Computed values

DFT-HSE06 run on CsPbSb [P-4m2] finished: theoretical band gap = 0.85 eV
r²SCAN+rVV10 run on GdCu2I5 [I4/m] finished: energy of formation = -0.82 eV per atom
DFT-r2SCAN run on Mn6Ir2N [I4/mmm] finished: density = 10.47 g/cm³, energy above competing phases = 53 meV/atom, cohesive energy = 4.66 eV/atom, states at Fermi level = 0.57 per eV per atom
DFT-PBE run on Gd2S3-type Sc2O3 [Pnma] finished: energy of formation = -3.37 eV per atom [expt.: Sc2O3 (cubic, Ia-3): formation enthalpy = -1908 kJ/mol, or -3.955 eV/atom (298 K)]